r²SCAN+rVV10 run on Rb4Zr6BCl18 (C2/m) finished: mean Bader atomic volume of rubidium = 28.4 Å3, mean Bader atomic volume of zirconium = 13.0 Å3, mean Bader atomic volume of boron = 17.2 Å3, mean Bader atomic volume of chlorine = 31.6 Å3
r²SCAN run on Sr2ZnIn8 (P4/mmm) finished: interband ε_2 at 0.5 eV = 159, interband ε_2 at 0.75 eV = 86, interband ε_2 at 1 eV = 51, interband ε_2 at 1.25 eV = 47, interband ε_2 at 1.5 eV = 31, interband ε_2 at 2 eV = 15
r²SCAN+U run on KCe2Br6 (C2/m) finished: zz component of the K electric-field-gradient tensor in its principal axis system = 0.195 ×10²¹ V/m², η of the EFG at K = 0.19, K quadrupolar coupling magnitude = 0.285 MHz, highest K NQR frequency = 0.143 MHz
r²SCAN run on RbMo3S3 (P63/m) finished: ε′(633 nm) = 13, Im(ε) at 633 nm = 3.2
r²SCAN shifted to the HSE06 gap run on Mg3TcH7 (P63/mmc) finished: long-wavelength refractive index = 2.12, ε_∞ = 4.50, index of refraction at 589 nm = 2.19, long-wavelength Δn = 0.035, birefringence at a wavelength of 589 nm = 0.046, ν_d = 23
r²SCAN run on Sr2NiGa7 (P-4m2) finished: Ni 3d electron count per atom (filled states) = 8.9, occupied Ni 3d band center relative to the Fermi level = -1.41 eV, Ga 4s electron count per atom (filled states) = 1.1, occupied Ga 4s band center relative to the Fermi level = -6.66 eV, Ga 4p electron count per atom (filled states) = 2.3, occupied Ga 4p band center relative to the Fermi level = -3.23 eV
r²SCAN run on Na5RhO4 (C2/m) finished: volume = 14.2 Å³/atom
r²SCAN run on YNb2Ga4 (I4/mmm) finished: plasma frequency ω_p = 3.57 eV, Fermi-surface rms average of v_F = 4.87 ×10⁵ m/s, electrical resistivity times electron MFP = 19.7 ×10⁻¹⁶ Ω m², minimum plasma frequency = 3.31 eV, largest principal plasma frequency = 4.05 eV, best-axis ρλ = 16.9 ×10⁻¹⁶ Ω m²